| Compound | Space group | Functional | Result |
|---|---|---|---|
| Na5SnP3 | P21/c | DFT (r2SCAN) | field gradient Vzz (Sn) -7.26 ×10²¹ V/m²; field gradient's asymmetry (Sn) 0.77 |
| RhZr2B6 | Pbam, #55 | DFT (r2SCAN) | field gradient Vzz (Rh) 4.22 ×10²¹ V/m²; field gradient's asymmetry (Rh) 0.52 |
| ZnNi4Mn | C2/m, #12 | DFT (r2SCAN) | field gradient Vzz (Mn) 1.43 ×10²¹ V/m²; field gradient's asymmetry (Mn) 0.84; quadrupole coupling size (Mn) 11.4 MHz; highest NQR line (Mn) 3.10 MHz; field gradient Vzz (Zn) 0.65 ×10²¹ V/m²; field gradient's asymmetry (Zn) 0.72 |
| K4GeBr6 | P4/mnc | r2SCAN+rVV10 | field gradient Vzz (K) -1.23 ×10²¹ V/m²; field gradient's asymmetry (K) 0.54; quadrupole coupling size (K) 1.79 MHz; highest NQR line (K) 0.937 MHz; field gradient Vzz (Ge) -5.54 ×10²¹ V/m²; field gradient's asymmetry (Ge) 0.00 |
| lanthanum orthotantalate (LaTaO4) | P2/c, #13 | DFT (r2SCAN) | field gradient Vzz (La) -6.49 ×10²¹ V/m²; field gradient's asymmetry (La) 0.12; quadrupole coupling size (La) 32.3 MHz; highest NQR line (La) 6.92 MHz; field gradient Vzz (Ta) -26.2 ×10²¹ V/m²; field gradient's asymmetry (Ta) 0.27 |
| HfU2Rb2Te6 | C2/m, #12 | r2SCAN+rVV10 | field gradient Vzz (Rb) -3.12 ×10²¹ V/m²; field gradient's asymmetry (Rb) 0.29; quadrupole coupling size (Rb) 10.1 MHz; highest NQR line (Rb) 5.10 MHz; field gradient Vzz (Hf) -4.90 ×10²¹ V/m²; field gradient's asymmetry (Hf) 0.32 |
| GaPt2SrSi | P4/nmm, #129 | DFT (r2SCAN) | field gradient Vzz (Sr) 3.18 ×10²¹ V/m²; field gradient's asymmetry (Sr) 0.00; quadrupole coupling size (Sr) 23.5 MHz; highest NQR line (Sr) 3.91 MHz; field gradient Vzz (Ga) -2.37 ×10²¹ V/m²; field gradient's asymmetry (Ga) 0.00 |
| RaHI | P4/nmm, #129 | r2SCAN+rVV10 | field gradient Vzz (Ra) 9.61 ×10²¹ V/m²; field gradient's asymmetry (Ra) 0.00; field gradient Vzz (H) -0.053 ×10²¹ V/m²; field gradient's asymmetry (H) 0.00; quadrupole coupling size (H) 0.0036 MHz; highest NQR line (H) 0.0027 MHz |
| Mn2CaGe2 | I4/mmm, #139 | DFT (r2SCAN) | field gradient Vzz (Ca) -0.58 ×10²¹ V/m²; field gradient's asymmetry (Ca) 0.00; quadrupole coupling size (Ca) 0.573 MHz; highest NQR line (Ca) 0.123 MHz; field gradient Vzz (Mn) 0.86 ×10²¹ V/m²; field gradient's asymmetry (Mn) 0.00 |
| Be13La | Fm-3c, #226 | DFT (r2SCAN) | field gradient Vzz (La) 0.00 ×10²¹ V/m² |
| PtPd6Ti2 | C2/m, #12 | DFT (r2SCAN) | field gradient Vzz (Ti) -0.60 ×10²¹ V/m²; field gradient's asymmetry (Ti) 0.58; quadrupole coupling size (Ti) 3.58 MHz; highest NQR line (Ti) 0.740 MHz |
| Sn2Ba4O | P21/m, #11 | DFT (r2SCAN) | field gradient Vzz (O) -0.69 ×10²¹ V/m²; field gradient's asymmetry (O) 0.21; quadrupole coupling size (O) 0.425 MHz; highest NQR line (O) 0.126 MHz |